Computed values

At the DFT (r2SCAN) level, Ba2Zn3GaGe4 in P-4m2, no. 115 shows a quadrupole coupling size (Ga) of 16.3 MHz and a highest NQR line (Ga) of 8.14 MHz.
According to DFT (r2SCAN), KNa2YSi6O15 in Imma has a quadrupole coupling size (Na) of 2.86 MHz, a highest NQR line (Na) of 1.55 MHz, a field gradient Vzz (Y) of 3.31 ×10²¹ V/m² and a field gradient's asymmetry (Y) of 0.46.